{"compound": "CuZr₅Sb₃", "space_group": "P6₃/mcm", "system": "Na_{Zr} center (8-fold site), 1 in 20", "method": "DFT (PBEsol)", "energy of substitution [eV]": 1.69}